DFT results

1. TaSi3C4 (space group Pm): DFT-PBEsol mean Ta-site bond distance (CN = 2) 2.125 Å